Calculated properties

Task: estimate the DLPNO-CCSD(T)/CBS//B3LYP-D4 plus ωB97M-V/SMD solvation result for the aqueous cleavage of the Si-O bond of Si(OH)F2-OH by two HF (reactants plus 3 explicit H2O, preformed etchant complex conc. 1 M, associative mechanism) (remark: this method missed its lab check).
Answer: free energy of the pre-reaction complex with respect to the isolated reactants at 25 °C 21.0 kJ/mol, Gibbs free energy of the first transition state (Si-F bond formation and 2 H transfers) relative to the separated reactants at 25 °C 49.9 kJ/mol, free-energy difference at 25 °C (first intermediate, an adduct, minus separated reactants) 16.5 kJ/mol, free energy of intermediate 2 (an adduct) with respect to the isolated reactants at 25 °C 11.0 kJ/mol, ΔG(TS3, Si–O cleavage) vs. separated reactants at 25 °C 28.7 kJ/mol and relative free energy of the product complex (PC) at 25 °C, with the sum of the isolated reactants set to zero -13.1 kJ/mol

Task: estimate the ωB97M-V/SMD//B3LYP-D4 result for H₃O⁺-driven hydrolytic Si–O bond breaking in aqueous solution for Si(CH₂OH)(OH)₂–OSiH₃, a cluster model of a low-k film or silane monolayer (microsolvated by 3 extra waters, 1 mol/L etchant, associative route) (remark: this method missed its lab check; probably too high, as the hydronium must stay beside the bond).
Answer: free energy of the pre-reaction complex with respect to the isolated reactants at 25 °C 24.2 kJ/mol, free energy ΔG of the reaction intermediate referenced to infinitely separated reactants (adduct, 25 °C) 79.9 kJ/mol and relative free energy of the product complex (PC) at 25 °C, with the sum of the isolated reactants set to zero 48.2 kJ/mol

Task: estimate the r2SCAN-D4/SMD//B3LYP-D4 result for the aqueous cleavage of the Ge-Si bond of GeH2(SiH3)-SiH3 (a cluster model of SiGe) by HF2⁻ (2 further explicit waters, etchant at 1 mol/L, direct path with no adduct) (remark: this method missed its lab check).
Answer: free energy of the pre-reaction complex with respect to the isolated reactants at 25 °C 26.1 kJ/mol, ΔG(separated reactants → TS, 25 °C) for concerted Ge–F formation, Ge–Si cleavage and H transfer 153.7 kJ/mol and relative free energy of the product complex (PC) at 25 °C, with the sum of the isolated reactants set to zero 25.1 kJ/mol

Q: What does LC-ωPBE-D3(BJ)/SMD//B3LYP-D4 give for Sn–O bond cleavage in Sn(CH₃)(OH)₂-OSn(OH)₂CH₃ (tin-oxo photoresist cluster model) by HCl in aqueous solution (with 3 extra waters treated explicitly, 1 mol L⁻¹ preassembled etchant, metal first coordinates the incoming group) (remark: this method missed its lab check; includes the metal's uptake of water; the metal may hold too few waters; forms with a further bridge, which can be much lower, were left out)?
A: The free energy of the pre-reaction complex with respect to the isolated reactants at 25 °C is -45.3 kJ/mol and the ΔG‡(TS1) vs. separated reactants (Sn–Cl formation, 25 °C) is -28.9 kJ/mol.

Q: What does r2SCAN-D4/SMD//B3LYP-D4 give for the cleavage of the Ge–H bond in the SiGe cluster model Ge(GeH₃)(SiH₃)₂-H by aqueous F⁻ (adduct-free direct pathway, 1 M etchant, 3 added explicit waters) (remark: this method missed its lab check)?
A: The free energy of the pre-reaction complex with respect to the isolated reactants at 25 °C is 34.7 kJ/mol, the ΔG‡ vs. separated reactants (Ge–F formation, Ge–H cleavage, H transfer, 25 °C) is 170.1 kJ/mol and the relative free energy of the product complex (PC) at 25 °C, with the sum of the isolated reactants set to zero is 54.8 kJ/mol.

Task: estimate the PBE0-D3(BJ)/SMD//B3LYP-D4 result for the breaking of the Si-N bond by OH⁻(aq) in SiN_x modeled as the cluster SiF₃-N(SiH₃)₂ (etchant 1 mol dm⁻³, 1 additional explicit solvent water, associative mechanism) (remark: this method missed its lab check; with so few waters the separated reactants lie too high, so the etchant seems too reactive).
Answer: free energy of the pre-reaction complex with respect to the isolated reactants at 25 °C 29.7 kJ/mol, free energy ΔG of the reaction intermediate referenced to infinitely separated reactants (adduct, 25 °C) -102.1 kJ/mol, ΔG‡ of TS2 (Si–N scission with 2 H transfers, 25 °C) measured from the separated reactants -15.9 kJ/mol and relative free energy of the product complex (PC) at 25 °C, with the sum of the isolated reactants set to zero -117.5 kJ/mol

Q: What does ωB97M-V/C-PCM//B3LYP-D4 give for the aqueous cleavage of the B-N bond of B(NH2)2-NHB(NH2)2 (a cluster model of boron nitride) by water (3 further explicit waters, in pure water, associative path) (remark: this method missed its lab check)?
A: The free energy of the pre-reaction complex with respect to the isolated reactants at 25 °C is 20.5 kJ/mol, the ΔG‡(TS1) vs. separated reactants (B–O formation, 25 °C) is 107.8 kJ/mol, the free-energy difference at 25 °C (first intermediate, an adduct, minus separated reactants) is 23.8 kJ/mol, the free energy of intermediate 2 (an adduct) with respect to the isolated reactants at 25 °C is 61.3 kJ/mol, the Gibbs free energy of the third intermediate (adduct) relative to the separated reactants at 25 °C is 54.6 kJ/mol and the relative Gibbs energy of TS4 (B-N bond breaking, 25 °C, separated reactants set to zero) is 45.6 kJ/mol.

Q: What does ωB97M-V/SMD//B3LYP-D4 give for the breaking of the Ge-Si bond in a cluster model of SiGe, Ge(SiH₃)(OH)F-SiH₃, on reaction with F⁻ in the aqueous phase (microsolvated by 3 extra waters, 1 mol/L etchant, associative route) (remark: this method missed its lab check)?
A: The free energy of the pre-reaction complex with respect to the isolated reactants at 25 °C is 24.6 kJ/mol, the free-energy difference at 25 °C (first intermediate, an adduct, minus separated reactants) is 12.4 kJ/mol, the Gibbs energy of the second transition state relative to the separated reactants, Ge–O forms and Ge–Si breaks, 25 °C is 126.8 kJ/mol, the ΔG(IM2) relative to isolated reactants (bond cleaved, new group on central atom, T = 25 °C) is 122.1 kJ/mol, the Gibbs energy ΔG of transition state 3 (hydrogen transfer step) with respect to infinitely separated reactants at 25 °C is 124.0 kJ/mol and the relative free energy of the product complex (PC) at 25 °C, with the sum of the isolated reactants set to zero is -25.1 kJ/mol.

Task: estimate the ωB97M-V/SMD//B3LYP-D4 result for the aqueous oxidation of the Ge-Si bond of GeH(OH)2-SiH3 (a cluster model of SiGe) by H2O2 with NH3 (3 further explicit waters, etchant at 1 mol/L, its parts already together, multistep oxidation) (remark: this method missed its lab check).
Answer: free energy of the pre-reaction complex with respect to the isolated reactants at 25 °C 20.3 kJ/mol, Gibbs free energy of the first transition state (Si-O bond formation and H transfer) relative to the separated reactants at 25 °C 48.6 kJ/mol, Gibbs free energy of the intermediate (bond intact) relative to the separated reactants at 25 °C 40.3 kJ/mol, Gibbs energy of the second transition state relative to the separated reactants (Ge-O forms, Ge-Si breaks, O-O breaks and 2 H transfers, 25 °C) 53.3 kJ/mol and relative free energy of the product complex (PC) at 25 °C, with the sum of the isolated reactants set to zero -431.2 kJ/mol

Task: estimate the ωB97M-V/SMD//B3LYP-D4 result for Si-Si scission by HF(aq) (Si model cluster: SiH(SiH₃)₂-SiH₃) (1 M etchant, no further explicit water, direct path not via an adduct) (remark: this method missed its lab check).
Answer: free energy of the pre-reaction complex with respect to the isolated reactants at 25 °C 17.9 kJ/mol, ΔGTS (relative to separated reactants, Si-F formation, Si-Si cleavage, H transfer, T = 25 °C) 187.6 kJ/mol and relative free energy of the product complex (PC) at 25 °C, with the sum of the isolated reactants set to zero -67.6 kJ/mol

Task: estimate the ωB97M-V/SMD//B3LYP-D4 result for the aqueous cleavage of the Si-Si bond of Si(NH2)3-SiH3 (a cluster model of silicon-rich nitride) by OH⁻ (3 further explicit waters, etchant at 1 mol/L, associative path) (remark: this method missed its lab check).
Answer: free energy of the pre-reaction complex with respect to the isolated reactants at 25 °C 32.5 kJ/mol, ΔG‡(TS1) vs. separated reactants (Si–O formation, 25 °C) 57.8 kJ/mol, free-energy difference at 25 °C (first intermediate, an adduct, minus separated reactants) 23.4 kJ/mol, G_rel of the second TS (Si–Si bond rupture, 25 °C, zero at the isolated reactants) 29.5 kJ/mol, ΔG(IM2) relative to isolated reactants (bond cleaved, new group on central atom, T = 25 °C) -20.2 kJ/mol and Gibbs energy ΔG of transition state 3 (hydrogen transfer step) with respect to infinitely separated reactants at 25 °C -8.8 kJ/mol

Q: What does ωB97M-V/C-PCM//B3LYP-D4 give for the aqueous Si(OH)F₂-OSiH₃ + HF reaction (Si–O cleavage, SiO₂ cluster model) (microsolvated by 2 extra waters, 1 mol/L etchant, associative route) (remark: this method missed its lab check)?
A: The free energy of the pre-reaction complex with respect to the isolated reactants at 25 °C is 22.4 kJ/mol, the Gibbs free energy of the first transition state (Si-F bond formation and H transfer) relative to the separated reactants at 25 °C is 47.9 kJ/mol, the free-energy difference at 25 °C (first intermediate, an adduct, minus separated reactants) is 33.4 kJ/mol, the free energy of intermediate 2 (an adduct) with respect to the isolated reactants at 25 °C is 32.4 kJ/mol, the ΔG(TS3, Si–O cleavage) vs. separated reactants at 25 °C is 37.1 kJ/mol and the relative free energy of the product complex (PC) at 25 °C, with the sum of the isolated reactants set to zero is 35.9 kJ/mol.

Task: estimate the ωB97M-V/SMD//B3LYP-D4 result for aqueous H₂O₂–HF oxidation of the Ge–H bond of Ge(SiH₃)₃–H as a molecular model of SiGe (+3 explicit H2O, [preassociated etchant] = 1 M, one-step oxidation) (remark: this method missed its lab check).
Answer: free energy of the pre-reaction complex with respect to the isolated reactants at 25 °C 28.3 kJ/mol and relative free energy of the product complex (PC) at 25 °C, with the sum of the isolated reactants set to zero -331.6 kJ/mol

Q: What does ωB97M-V/SMD//B3LYP-D4 give for cleavage of the Ge-Ge linkage in the Ge cluster model Ge(GeH₃)₂(OH)-GeH₃ by aqueous F⁻ together with NH₄⁺ (with 3 extra waters treated explicitly, 1 mol L⁻¹ preassembled etchant, direct pathway involving no adduct) (remark: this method missed its lab check)?
A: The free energy of the pre-reaction complex with respect to the isolated reactants at 25 °C is 24.9 kJ/mol, the relative free energy of the post-cleavage intermediate carrying a new group on its center (25 °C, sum of isolated reactants set to zero) is 107.9 kJ/mol, the ΔG(separated reactants → TS2) at 25 °C (H transfer) is 130.8 kJ/mol and the relative free energy of the product complex (PC) at 25 °C, with the sum of the isolated reactants set to zero is 32.9 kJ/mol.

Q: What does ωB97M-V/C-PCM//B3LYP-D4 give for the reaction of water with Si(SiH₃)₃-Cl (a cluster model for silicon previously etched with a halogen) that breaks the Si-Cl bond in aqueous solution (associative route in pure H₂O, 4 explicit waters in addition to the reactants) (remark: this method missed its lab check)?
A: The free energy of the pre-reaction complex with respect to the isolated reactants at 25 °C is 27.5 kJ/mol, the ΔG‡(TS1) vs. separated reactants (Si–O formation, 25 °C) is 35.0 kJ/mol, the free energy ΔG of the reaction intermediate referenced to infinitely separated reactants (adduct, 25 °C) is 22.7 kJ/mol, the Gibbs free energy ΔG at 25 °C of the second transition state, in which the Si–Cl bond breaks and H is transferred, referenced to infinitely separated reactants is 26.7 kJ/mol and the relative free energy of the product complex (PC) at 25 °C, with the sum of the isolated reactants set to zero is 16.3 kJ/mol.

Task: estimate the ωB97M-V/SMD//B3LYP-D4 result for the SiF-Si bond at a vertex of a ten-atom silicon cage with H caps, as on Si(111), under aqueous H₂O₂/HF oxidation (microsolvated by 3 additional waters, 1 M etchant with its components preassociated, oxidation via a stepwise route) (remark: this method missed its lab check).
Answer: free energy of the pre-reaction complex with respect to the isolated reactants at 25 °C 22.6 kJ/mol, Gibbs free energy of the first transition state (Si-O bond formation and H transfer) relative to the separated reactants at 25 °C 74.5 kJ/mol, G_rel of TS2 (Si–O formation + Si–Si scission + O–O scission + H transfer, 25 °C, zero at isolated reactants) 84.8 kJ/mol and relative free energy of the product complex (PC) at 25 °C, with the sum of the isolated reactants set to zero -480.4 kJ/mol

Q: What does LC-ωPBE-D3(BJ)/SMD//B3LYP-D4 give for the oxidation by aqueous ClO⁻ of the Si-Si bond at a (100)-like SiF₂-Si edge site of the H-terminated Si10 cage model of silicon (+3 explicit H2O, 1 M etchant, 1-step oxidation) (remark: this method missed its lab check)?
A: The free energy of the pre-reaction complex with respect to the isolated reactants at 25 °C is 39.3 kJ/mol and the relative free energy of the product complex (PC) at 25 °C, with the sum of the isolated reactants set to zero is -455.5 kJ/mol.

Q: What does LC-ωPBE-D3(BJ)/SMD//B3LYP-D4 give for aqueous acid attack by H₃O⁺ on cluster-modeled TiO₂ (Ti(OH)₃-OTi(OH)₃) with hydrolytic Ti-O bond rupture (no further explicit solvent waters, etchant at 1 M, hydrolysis pathway) (remark: this method missed its lab check; includes the metal's uptake of water; the metal may hold too few waters; with so few waters the separated reactants lie too high, so the etchant seems too reactive; forms with a further bridge, which can be much lower, were left out)?
A: The free energy of the pre-reaction complex with respect to the isolated reactants at 25 °C is -49.2 kJ/mol, the relative free energy of the transition state with respect to the separated reactants, Ti-O scission and H transfer at 25 °C is -1.1 kJ/mol and the relative free energy of the product complex (PC) at 25 °C, with the sum of the isolated reactants set to zero is -10.3 kJ/mol.

Q: What does PBE0-D3(BJ)/SMD//B3LYP-D4 give for Si cluster model SiH₂(SiH₃)-H undergoing Si-H oxidation by peroxyacetic acid in water (+3 explicit H2O, 1 M etchant, 1-step oxidation) (remark: this method missed its lab check)?
A: The free energy of the pre-reaction complex with respect to the isolated reactants at 25 °C is 23.6 kJ/mol, the ΔGTS relative to separated reactants, Si-O formation, H-O formation, Si-H scission, O-O scission and H transfer, 25 °C is 123.3 kJ/mol and the relative free energy of the product complex (PC) at 25 °C, with the sum of the isolated reactants set to zero is -389.6 kJ/mol.

Q: What does ωB97M-V/C-PCM//B3LYP-D4 give for Si–O bond breaking by OH⁻ in aqueous solution for Si(CH₂OH)(OH)₂–OSiH₃, a cluster model of a low-k dielectric film or silane monolayer (microsolvated by 3 extra waters, 1 mol/L etchant, associative route) (remark: this method missed its lab check)?
A: The free energy of the pre-reaction complex with respect to the isolated reactants at 25 °C is -22.7 kJ/mol, the Gibbs free energy of the first transition state (Si-O bond formation and H transfer) relative to the separated reactants at 25 °C is 24.0 kJ/mol, the free energy ΔG of the reaction intermediate referenced to infinitely separated reactants (adduct, 25 °C) is -5.6 kJ/mol, the ΔG of TS2 vs. separated reactants (Si–O cleavage, 25 °C) is 17.5 kJ/mol and the relative free energy of the product complex (PC) at 25 °C, with the sum of the isolated reactants set to zero is -19.4 kJ/mol.

Q: What does PBE0-D3(BJ)/SMD//B3LYP-D4 give for aqueous Ge-O scission with the HF/H₃O⁺ pair as the etchant (Ge(SiH₃)₃-OH cluster for SiGe) (reactants plus 3 explicit H2O, preformed etchant complex conc. 1 M, associative mechanism) (remark: this method missed its lab check)?
A: The free energy of the pre-reaction complex with respect to the isolated reactants at 25 °C is 5.6 kJ/mol, the free energy ΔG of the reaction intermediate referenced to infinitely separated reactants (adduct, 25 °C) is 19.0 kJ/mol and the relative free energy of the product complex (PC) at 25 °C, with the sum of the isolated reactants set to zero is 4.2 kJ/mol.

Task: estimate the PBE0-D3(BJ)/SMD//B3LYP-D4 result for the aqueous cleavage of the Si-N bond of SiF3-NHSiH3 (a cluster model of silicon nitride) by HF2⁻ (1 further explicit water, etchant at 1 mol/L, associative path) (remark: this method missed its lab check; with so few waters the separated reactants lie too high, so the etchant seems too reactive).
Answer: free energy of the pre-reaction complex with respect to the isolated reactants at 25 °C 19.5 kJ/mol, free-energy difference at 25 °C (first intermediate, an adduct, minus separated reactants) -19.7 kJ/mol, TS2 free energy at 25 °C referenced to infinitely separated reactants (Si-O bond forming, 2 H transfers) 12.0 kJ/mol, free energy of intermediate 2 (an adduct) with respect to the isolated reactants at 25 °C -42.5 kJ/mol, ΔG(TS3, Si–N cleavage) vs. separated reactants at 25 °C -18.8 kJ/mol and relative free energy of the product complex (PC) at 25 °C, with the sum of the isolated reactants set to zero -50.1 kJ/mol

Task: estimate the ωB97M-V/C-PCM//B3LYP-D4 result for the aqueous cleavage of the Si-O bond of Si(C(CH3)3)(CH3)2-OSiH3 (a cluster model of a silylated oxide or low-k film) by H3PO4 (3 further explicit waters, etchant at 1 mol/L, direct path with no adduct) (remark: this method missed its lab check).
Answer: free energy of the pre-reaction complex with respect to the isolated reactants at 25 °C 31.9 kJ/mol, free-energy barrier from the separated reactants for forming one Si–O bond and cleaving another Si–O bond with 3 hydrogen transfers at 25 °C 136.5 kJ/mol and relative free energy of the product complex (PC) at 25 °C, with the sum of the isolated reactants set to zero 17.4 kJ/mol

Q: What does ωB97M-V/SMD//B3LYP-D4 give for the aqueous cleavage of the Ge-O bond of GeH(SiH3)2-OH (a cluster model of SiGe) by acid hydrolysis with H3O⁺ (3 further explicit waters, etchant at 1 mol/L, associative path) (remark: this method missed its lab check)?
A: The free energy of the pre-reaction complex with respect to the isolated reactants at 25 °C is 20.4 kJ/mol, the free energy ΔG of the reaction intermediate referenced to infinitely separated reactants (adduct, 25 °C) is 21.5 kJ/mol, the Gibbs free energy ΔG at 25 °C of the second transition state, in which the Ge–O bond breaks and H is transferred, referenced to infinitely separated reactants is 23.1 kJ/mol and the relative free energy of the product complex (PC) at 25 °C, with the sum of the isolated reactants set to zero is 20.6 kJ/mol.

Q: What does ωB97M-V/SMD//B3LYP-D4 give for Si-Si scission by HF(aq) (Si model cluster: Si(OH)₃-SiH₂F) (microsolvated by 3 extra waters, 1 mol/L etchant, associative route) (remark: this method missed its lab check)?
A: The free energy of the pre-reaction complex with respect to the isolated reactants at 25 °C is 21.5 kJ/mol, the Gibbs free energy of the first transition state (Si-F bond formation and 2 H transfers) relative to the separated reactants at 25 °C is 40.8 kJ/mol, the free-energy difference at 25 °C (first intermediate, an adduct, minus separated reactants) is 29.5 kJ/mol, the G_rel of the second TS (Si–Si bond rupture, 25 °C, zero at the isolated reactants) is 74.0 kJ/mol, the ΔG(IM2) relative to isolated reactants (bond cleaved, new group on central atom, T = 25 °C) is 48.2 kJ/mol and the ΔG(TS3, 3 H transfers) vs. separated reactants at 25 °C is 49.5 kJ/mol.

Task: estimate the ωB97M-V/C-PCM//B3LYP-D4 result for the aqueous oxidation of the Ge-Ge bond of GeH-Ge at a corner of a ten-atom cage cut from germanium and capped with H, as on a (111) face (a cluster model of germanium) by HO2⁻ (stepwise oxidation mechanism, 3 additional explicit waters, etchant concentration 1 mol/L) (remark: this method missed its lab check).
Answer: free energy of the pre-reaction complex with respect to the isolated reactants at 25 °C 35.5 kJ/mol, Gibbs free energy of the intermediate (bond intact) relative to the separated reactants at 25 °C 94.1 kJ/mol, G_rel of TS2 (Ge–O formation + Ge–Ge scission + O–O scission + H transfer, 25 °C, zero at isolated reactants) 107.9 kJ/mol and relative free energy of the product complex (PC) at 25 °C, with the sum of the isolated reactants set to zero -277.5 kJ/mol

Q: What does LC-ωPBE-D3(BJ)/SMD//B3LYP-D4 give for the aqueous cleavage of the Si-Ge bond of SiH2(GeH3)-GeH3 (a cluster model of SiGe) by OH⁻ (6 further explicit waters, etchant at 1 mol/L, associative path) (remark: this method missed its lab check)?
A: The free energy of the pre-reaction complex with respect to the isolated reactants at 25 °C is 26.3 kJ/mol, the ΔG‡(TS1) vs. separated reactants (Si–O formation, 25 °C) is 53.5 kJ/mol, the free-energy difference at 25 °C (first intermediate, an adduct, minus separated reactants) is 39.9 kJ/mol, the ΔG of TS2 vs. separated reactants (Si–Ge cleavage, 25 °C) is 69.9 kJ/mol, the ΔG(IM2) relative to isolated reactants (bond cleaved, new group on central atom, T = 25 °C) is 36.1 kJ/mol and the Gibbs energy ΔG of transition state 3 (hydrogen transfer step) with respect to infinitely separated reactants at 25 °C is 38.2 kJ/mol.

Task: estimate the LC-ωPBE-D3(BJ)/SMD//B3LYP-D4 result for Si-O bond breaking in Si(CH₂Cl)(CH₃)₂-OSiH₃ by water attack in aqueous solution, as a cluster model of a silylated oxide or low-k film (associative route in pure H₂O, 3 explicit waters in addition to the reactants) (remark: this method missed its lab check).
Answer: free energy of the pre-reaction complex with respect to the isolated reactants at 25 °C 22.7 kJ/mol, ΔG‡(TS1) vs. separated reactants (Si–O formation, 25 °C) 130.5 kJ/mol, free-energy difference at 25 °C (first intermediate, an adduct, minus separated reactants) 127.3 kJ/mol, free energy of intermediate 2 (an adduct) with respect to the isolated reactants at 25 °C 137.0 kJ/mol, free-energy change from the separated reactants to the third transition state at 25 °C (breaking of the Si-O bond and transfer of 2 H) 136.5 kJ/mol and relative free energy of the product complex (PC) at 25 °C, with the sum of the isolated reactants set to zero 32.5 kJ/mol

Task: estimate the DLPNO-CCSD(T)/CBS//B3LYP-D4 plus ωB97M-V/SMD solvation result for the aqueous cleavage of the Si-O bond of Si(CH3)(OH)2-OSiH3 (a cluster model of a low-k organosilicate) by HF2⁻ (no further explicit waters, etchant at 1 mol/L, associative path) (remark: this method missed its lab check; with so few waters the separated reactants lie too high, so the etchant seems too reactive).
Answer: free energy of the pre-reaction complex with respect to the isolated reactants at 25 °C -4.8 kJ/mol, ΔG‡(TS1) vs. separated reactants (Si–F formation, 25 °C) 38.1 kJ/mol, free energy ΔG of the reaction intermediate referenced to infinitely separated reactants (adduct, 25 °C) 27.8 kJ/mol, ΔG of TS2 vs. separated reactants (Si–O cleavage, 25 °C) 36.9 kJ/mol and relative free energy of the product complex (PC) at 25 °C, with the sum of the isolated reactants set to zero -1.5 kJ/mol

Q: What does ωB97M-V/SMD//B3LYP-D4 give for the aqueous cleavage of the Al-N bond of AlCl2(H2O)-NHAl(OH)2(H2O) (a cluster model of AlN) by HF with H3O⁺ (3 further explicit waters, etchant at 1 mol/L, its parts already together, a path on which the metal first binds the new group) (remark: this method missed its lab check; includes the metal's uptake of water; the metal may hold too few waters; forms with a further bridge, which can be much lower, were left out)?
A: The free energy of the pre-reaction complex with respect to the isolated reactants at 25 °C is -63.2 kJ/mol, the ΔG‡(TS1) vs. separated reactants (Al–F formation, 25 °C) is -47.2 kJ/mol, the Gibbs free energy of the intermediate (bond intact, new non-water ligand on the metal) relative to the separated reactants at 25 °C is -94.4 kJ/mol, the ΔG of TS2 vs. separated reactants (Al–N cleavage, 25 °C) is -35.1 kJ/mol and the relative free energy of the product complex (PC) at 25 °C, with the sum of the isolated reactants set to zero is -141.5 kJ/mol.

Task: estimate the ωB97M-V/SMD//B3LYP-D4 result for the aqueous cleavage of the Sn-O bond of Sn(OH)3-OIn(OH)2(H2O) (a cluster model of an oxide of In, Ga, Zn or Sn, such as IGZO or ITO) by acid hydrolysis with H3O⁺ (hydrolysis in 1 M etchant with 3 extra explicit solvent waters) (remark: this method missed its lab check; includes the metal's uptake of water; the metal may hold too few waters; forms with a further bridge, which can be much lower, were left out).
Answer: free energy of the pre-reaction complex with respect to the isolated reactants at 25 °C -128.9 kJ/mol, relative free energy of the transition state with respect to the separated reactants, Sn-O scission and H transfer at 25 °C -72.4 kJ/mol and relative free energy of the product complex (PC) at 25 °C, with the sum of the isolated reactants set to zero -95.9 kJ/mol

Q: What does r2SCAN-D4/SMD//B3LYP-D4 give for aqueous acid attack by H₃O⁺ on cluster-modeled GeO₂ (Ge(OH)₃-OGe(OH)₃) with hydrolytic Ge-O bond rupture (etchant 1 mol dm⁻³, 1 additional explicit solvent water, associative mechanism) (remark: this method missed its lab check; with so few waters the separated reactants lie too high, so the etchant seems too reactive)?
A: The free energy of the pre-reaction complex with respect to the isolated reactants at 25 °C is 13.7 kJ/mol, the ΔG‡(TS1) vs. separated reactants (Ge–O formation, 25 °C) is 30.5 kJ/mol, the free-energy difference at 25 °C (first intermediate, an adduct, minus separated reactants) is 25.2 kJ/mol, the ΔG(separated reactants → TS2) at 25 °C (H transfer) is 40.8 kJ/mol, the free energy of intermediate 2 (an adduct) with respect to the isolated reactants at 25 °C is 36.5 kJ/mol and the Gibbs free energy change from the isolated reactants to the third transition state (coupled Ge-O cleavage and H transfer) at 25 °C is 49.7 kJ/mol.